orthorhombic Zr2PdPt (Pmn2_1, #31); r2SCAN meta-GGA (remark: metallic, and in good metals electrons carry most of the heat); bulk-to-shear modulus ratio 3.83; longitudinal sound velocity vL 4.54 km/s; speed of sound (transverse waves) 2.00 km/s; average sound speed v_avg 2.26 km/s; Debye temp. 252 K; κL,min 0.67 W/m-K